DFT results

Within G₀W₀@r2SCAN (with r2SCAN's spin-orbit coupling added), RbCO2N3 (space group Pm) is found to have a calculated least direct gap by G0W0 with spin-orbit coupling of 7.75 eV and a calculated excess of the least direct gap over the band gap by G0W0 with spin-orbit coupling of 0.42 eV.
In experiments on Ta2Ge (phase not stated), the superconducting temperature is 1.6 K. Ta₂Ge (space group Pnma) was studied in Eliashberg theory (on r2SCAN's linear response, with PBEsol's spin-orbit correction), where its Sommerfeld coefficient γ in r2SCAN, with any correction for spin-orbit coupling equals 2.55 mJ/(mol K²), its superconducting temperature by anisotropic Eliashberg theory in r2SCAN, with any correction for spin-orbit coupling equals 0.0 K, its electron-phonon coupling λ equals 0.28, its superconducting temperature by isotropic Eliashberg theory equals 0.0 K, its product of λ and the phonons' mean square energy in r2SCAN, with any correction for spin-orbit coupling equals 81 meV² and its logarithmic mean energy of the phonons that couple in r2SCAN, with any correction for spin-orbit coupling equals 14.6 meV.
In experiments on LiGaTe2 (I-42d), the band gap is 2.41 eV (chalcopyrite, single crystal, 298 K). Within G0W0 with spin-orbit coupling, chalcopyrite lithium gallium telluride is found to have a calculated band gap of 2.7 eV.
The (111) surface of Ga₁₆Pd₃Y₄ (space group P4/mmm) was studied in r2SCAN meta-GGA, where its surface energy equals 1.0 J/m².
Within AMSET without the carriers' screening of phonons (r2SCAN's bands fitted to HSE06's, with spin-orbit coupling), GaBe₂CuSe₄ (space group I4̄2m) is found to have a share of polar phonons in the pure crystal's scattering of holes at 600 K of 97 %, a ratio of the best axis's peak power factor with holes at 600 K by AMSET to the worst axis's at that doping of 1.3, a peak power factor with holes at 600 K by AMSET along the best axis of 16.0 μW/(cm K²), a conductivity with 10¹⁹ holes per cm³ at 600 K by AMSET of 33 S/cm and a mobility with 10¹⁹ holes per cm³ at 600 K by AMSET of 21 cm²/(V s).
ordered Ga₀.₅Al₀.₅N (space group P3m1) was studied in a calculation of effective masses (r2SCAN on HSE06's structure, without spin-orbit coupling), where its distance from the electrons' edge to the other spin's equals 0.00 eV, its electrons' distance to the next band at their edge equals 2.84 eV, its holes' least distance to the next band, among the states near their edge equals 0.00 eV, its hole mass in the lightest direction equals 1.35 mₑ, its hole mass in the heaviest direction equals 3.31 mₑ and its distance from the holes' edge to the other spin's equals 0.00 eV.
Bi₂TeS₂ (space group R3m) was studied in r2SCAN+rVV10, where its density equals 7.03 g/cm³, its energy above competing phases equals 21 meV/atom and its cohesive energy equals 3.13 eV/atom.
Within GW (G₀W₀@HSE06), BiLuTe₃ (space group R3m) (start: HSE06) is found to have a calculated band gap of 1.3 eV.